First-principles data

Calculations on ordered Sr0.75Ca0.25Ge2 (R32, #155) with r²SCAN yield a bulk modulus B0 of 52 GPa.
Calculations on kyawthuite (BiSbO4) (C2/c, #15) with r2SCAN, from the elastic constants yield a compressional wave speed in the polycrystal of 4.72 km s⁻¹, a polycrystalline transverse sound velocity of 2.78 km s⁻¹ and an elastic Debye temperature of 376 K.
Calculations on olivine-type Mg2SiS4 with derived from AMSET without the carriers' screening of phonons (r2SCAN's bands fitted to HSE06's, with spin-orbit coupling), and from the phonons' Boltzmann equation (r2SCAN) yield a ZT_max (n-type, T = 600 K, κph scaled from 300 K) of 0.070.
Calculations on NaInSe2 (I-42d) with r2SCAN+rVV10 yield a ρ of 4.18 g/cm³, an energy above the convex hull of competing phases of 41 meV atom⁻¹ and a cohesive energy of 3.27 eV/atom.
With r²SCAN, we obtain for the (01-1) surface plane of Ca4HfN4 (P-1, #2) a surface energy per unit area of 1.07 J/m2.
With isotropic Eliashberg theory in r2SCAN, we obtain for In3S2 (R-3m, #166) (spin-orbit: if heavy) a Tc (iso. Eliashberg, r2SCAN, incl. any SOC correction) of 1.0 K.
With r2SCAN+rVV10, we obtain for the (001) surface plane of BaCaSn (Pnma, #62) a surface energy per unit area of 0.70 J/m2.
With r2SCAN+rVV10, we obtain for K3BiAs6Se12 (P-3, #147) a bulk modulus B0 of 19 GPa.
Calculations on the (0001) surface of Ge3Te4 (R-3m) with r2SCAN+rVV10 yield an electron work function of 4.92 eV.
Calculations on Pd2Al13 (I4/m, #87) with r2SCAN, from the optical spectrum yield an intraband plasma energy ħω_p of 6.26 eV.
Calculations on Ca2SnO4 (Pbam) with an optimally tuned hybrid (PBE-based) yield an optimally tuned αSR of 25.1 % and a mean-square spread of the Wannier orbital chosen for optimal tuning of 1.05 Å².
With r2SCAN with independent particles and HSE06's gap, at long wavelengths, we obtain for Nd3Cu3Sb4 (I-43d, #220) (gap: HSE06, wavelength: 589, thickness: 500) a static refractive index in the independent-particle approximation of 4.683 and an independent-particle birefringence Δn in the long-wavelength limit of 0.000.
Calculations on BaAg2GeS4 (P3_121, #152) with perturbation theory (r2SCAN) yield a high-frequency dielectric constant used as input to AMSET of 5.8.
With at 0 K, r2SCAN+rVV10, we obtain for chalcopyrite ZnSiAs2 (I-42d, #122) a max. clamped EO coefficient rij of 2.87 pm/V, a maximum clamped electro-optic figure of merit n³r of 103.6 pm/V and a largest clamped electro-optic figure of merit n³r/ε with ε along the field of 8.30 pm/V.
Calculations on LaMoO4 (C2/c, #15) with r2SCAN+rVV10 yield a mean atomic volume of 13.6 Å³/atom.
Calculations on Mg3MnTe4 (P-4m2, #115) with Boltzmann equation in r2SCAN yield a wave-like tunneling fraction of the lattice thermal conductivity at 300 K from the Boltzmann transport equation with r2SCAN of 0.62 % and a r2SCAN BTE mode-averaged phonon linewidth normalized by frequency at 300 K of 0.90 %.